DFT results

the reaction O2* → 2 O* on Ir(111) precovered with 1.2 (Cp) per nm², 1.61 nm² cell by rev-vdW-DF2 (remark: this method missed its lab check on clean surfaces' barriers; the clean surface's cell may differ in width) → energy of the transition state less that on the clean surface, both relative to the gas -0.05 eV